Simulation summary

We ran RPBE//rev-vdW-DF2 on an adlayer of NH on Ir(100) (1.19 nm² cell) (remark: the surface itself rearranges; lies above a mixture of thinner and denser layers in rev-vdW-DF2) and found that its E_f per adsorbate at 9.2 nm⁻² (average, referenced to NH3(g) and H2(g)) is 0.69 eV.
We ran rev-vdW-DF2 on an adlayer of Al(CH3) on Al-terminated NiAl(100) (1.0 nm² cell) (remark: not checked against measurements) and found that its average formation energy per adsorbate with respect to solid Al, CH4 gas and H2 gas, 9.0 adsorbates/nm² is -0.02 eV and its average formation energy per adsorbate with respect to solid Al, CH4 gas and H2 gas, 10.0 adsorbates/nm² is 0.21 eV.